Simulation summary

[ωB97M-V//ωB97X-D3(BJ)] the gas-phase dissociative ionization e⁻ + Ca(O2CH) → Ca⁺ + O2CH + 2 e⁻ (remark: not checked against measurements): reaction threshold energy from thermochemistry at 0 K = 10.75 eV
[LAK on r²SCAN geometries] amorphous Ga-Zn oxide (Ga:Zn = 1:5), O atom (bonded to 1 Ga and 3 Zn; 2.52 Å from the defect) at interstitial H (charge -1; as a hydroxyl; nearest metals Zn at 2.4 Å, Zn at 2.4 Å, Zn at 2.4 Å, Ga at 2.9 Å and Zn at 2.9 Å) (remark: such values missed their lab check; a learned potential made the glass; metals trap two of the electrons, and in HSE06 such forms are almost never as stable as charge +1): nuclear quadrupole coupling constant C_Q of ¹⁷O = 2.93 MHz
[ωB97M-V//ωB97X-D3(BJ)] gaseous Nb(NtBu)F3, name: (tert-butylimido)trifluoroniobium: ΔE for cation relaxation from the neutral equilibrium structure = -0.60 eV
[HSE06+rVV10 on r²SCAN+rVV10 geometries] lone gold (Au) atom on free-standing pristine graphene, lattice stretched 6% in both in-plane directions (remark: the same calculation in r2SCAN+rVV10 missed its lab check): E_bind at the most favourable binding site, free-atom reference, positive when bound = 0.44 eV, transition-state energy relative to the isolated atom, for passage through the sheet = 7.21 eV